Ba2Cu(PO4)2 (C2/m, no. 12), at 300 K
functional: DFT-r2SCAN
lattice thermal conductivity (a): 2.9 W/(m K)
lattice thermal conductivity (b): 3.2 W/(m K)
lattice thermal conductivity (c): 2.5 W/(m K)

YAg3P2S8 (C2/c, no. 15), at 300 K
functional: DFT-r2SCAN
lattice thermal conductivity: 0.58 W/(m K)
isotopically pure lattice thermal conductivity: 0.58 W/(m K)
lattice thermal conductivity in 100 nm grains: 0.50 W/(m K)
lattice thermal diffusivity: 0.36 mm²/s
isochoric heat capacity: 1.64 MJ/(m³ K)
heat capacity weighted anharmonic linewidth percent of frequency: 7.4

KLiTe (P4/nmm, no. 129), at 300 K
functional: r2SCAN+rVV10
lattice thermal conductivity (a): 3.4 W/(m K)
lattice thermal conductivity (b): 3.4 W/(m K)
lattice thermal conductivity (c): 1.7 W/(m K)

Sr3TbRhO6 (R-3c, no. 167), at 600 K
functional: DFT-r2SCAN
lattice thermal conductivity (a): 2.2 W/(m K)
lattice thermal conductivity (b): 2.2 W/(m K)
lattice thermal conductivity (c): 3.8 W/(m K)

NbP2S6 (P1, no. 1), at 300 K
functional: r2SCAN+rVV10
lattice thermal conductivity (a): 5.2 W/(m K)
lattice thermal conductivity (b): 5.2 W/(m K)
lattice thermal conductivity (c): 2.2 W/(m K)

InGa3O6 (Cm, no. 8), at 600 K
functional: DFT-r2SCAN
lattice thermal conductivity (a): 1.9 W/(m K)
lattice thermal conductivity (b): 3.0 W/(m K)
lattice thermal conductivity (c): 1.4 W/(m K)

Ge3Te2Se (P3m1, no. 156), at 600 K
functional: r2SCAN+rVV10
lattice thermal conductivity (a): 1.2 W/(m K)
lattice thermal conductivity (b): 1.2 W/(m K)
lattice thermal conductivity (c): 0.67 W/(m K)

Sr2SnO2S2 (C2/m), at 600 K
functional: DFT-r2SCAN
lattice thermal conductivity (a): 1.8 W/(m K)
lattice thermal conductivity (b): 2.2 W/(m K)
lattice thermal conductivity (c): 1.7 W/(m K)

CdSbS2Br (C2/m), at 300 K
functional: r2SCAN+rVV10
lattice thermal conductivity (a): 0.76 W/(m K)
lattice thermal conductivity (b): 1.7 W/(m K)
lattice thermal conductivity (c): 0.69 W/(m K)

CuPS3 (P42/mnm), at 300 K
functional: DFT-r2SCAN
lattice thermal conductivity: 3.4 W/(m K)
isotopically pure lattice thermal conductivity: 3.4 W/(m K)
lattice thermal conductivity in 100 nm grains: 1.7 W/(m K)
lattice thermal diffusivity: 2.0 mm²/s
isochoric heat capacity: 1.69 MJ/(m³ K)
heat capacity weighted anharmonic linewidth percent of frequency: 3.2

aluminum sulfide (Cc, no. 9), at 600 K
functional: DFT-r2SCAN
lattice thermal conductivity (a): 6.1 W/(m K)
lattice thermal conductivity (b): 4.8 W/(m K)
lattice thermal conductivity (c): 6.2 W/(m K)

langasite-type La3Ga5ZrO14, at 600 K
functional: DFT-r2SCAN
lattice thermal conductivity (a): 1.1 W/(m K)
lattice thermal conductivity (b): 1.1 W/(m K)
lattice thermal conductivity (c): 1.3 W/(m K)